Calculated properties

| Compound | Case | Theory | Remark | Result |
|---|---|---|---|---|
| Ge-Ge + 2F complex at a regular bond near the GeO2/Ge(001) interface | 1.1 Å from interface 1 on the Ge side | HSE | one site in one model; not checked against measurements | binding energy (positive if bound) relative to 2 free F atoms (charge 0 before and after) 7.60 eV; binding energy (positive if bound) relative to 2 free F atoms (Fermi level at the VBM of Ge) 7.60 eV; binding energy (positive if bound) relative to 2 free F atoms (Fermi level at mid-gap of Ge) 7.60 eV; binding energy (positive if bound) relative to 2 free F atoms (Fermi level at the CBM of Ge) 7.60 eV |
| an O vacancy with added 2 F near the interface of amorphous HfO2 on amorphous SiO2 | 2.0 Å into the amorphous HfO2 from interface 1 | HISS | one site in one model; the defect moves or rebonds away from this site; a lower structure may be missing; not checked against measurements | binding energy (positive if bound) relative to 2 free F atoms (charge +2 before and after) 6.14 eV; binding energy (positive if bound) relative to 2 free F atoms (Fermi level at the VBM of amorphous HfO2) 6.14 eV; binding energy (positive if bound) relative to 2 free F atoms (Fermi level at mid-gap of amorphous HfO2) 9.35 eV |
| complex of one oxygen vacancy and 2 fluorine atoms near the a-ZrO2/a-Al2O3 interface | 0.1 Å into the a-Al2O3 from interface 1 | HISS | one site in one model; the defect moves or rebonds away from this site; a lower structure may be missing; its depth differs with its charge; not checked against measurements | binding energy (positive if bound) relative to 2 free F atoms (Fermi level at mid-gap of amorphous ZrO2) 7.30 eV |
| (V_S + 2F) defect near the interface of amorphous Al2O3 with a MoS2 monolayer | distance to interface 1 = 1.5 Å, in 1L-MoS2 | HISS | one site in one model; includes a wider rearrangement of the stack; its depth differs with its charge; not checked against measurements | binding energy (positive if bound) relative to 2 free F atoms (charge 0 before and after) 7.71 eV; binding energy (positive if bound) relative to 2 free F atoms (Fermi level at the VBM of monolayer MoS2) 7.64 eV; binding energy (positive if bound) relative to 2 free F atoms (Fermi level at mid-gap of monolayer MoS2) 7.71 eV; binding energy (positive if bound) relative to 2 free F atoms (Fermi level at the CBM of monolayer MoS2) 7.48 eV |
| complex of one oxygen vacancy and 2 fluorine atoms near the a-La2O3/a-SiO2 interface | 1.8 Å into the a-La2O3 from interface 1 | HISS | one site in one model; a nearby site is lower; a lower state of another sort isn't counted; includes a wider rearrangement of the stack; not checked against measurements | binding energy (positive if bound) relative to 2 free F atoms (charge +1 before and after) 11.43 eV |
| near-interface O vacancy complexed with 2 F atoms at Si4O5N2/Si(001) | 4.7 Å into the a-Si4O5N2 from interface 1 | r²SCAN | one site in one model; the defect moves or rebonds away from this site; its rebonding leaves an atom further out short of a bond; its depth differs with its charge; not checked against measurements | binding energy (positive if bound) relative to 2 free F atoms (Fermi level at the VBM of Si) 12.77 eV |
| a regular Sn-Al bond with added 2 F near the interface of amorphous Al2O3 on SnO(001) | 0.7 Å into the SnO from interface 1 | r2SCAN+rVV10 | one site in one model; not checked against measurements | binding energy (positive if bound) relative to 2 free F atoms (charge 0 before and after) 9.21 eV; binding energy (positive if bound) relative to 2 free F atoms (Fermi level at the VBM of SnO) 9.21 eV; binding energy (positive if bound) relative to 2 free F atoms (Fermi level at mid-gap of SnO) 9.21 eV; binding energy (positive if bound) relative to 2 free F atoms (Fermi level at the CBM of SnO) 9.21 eV |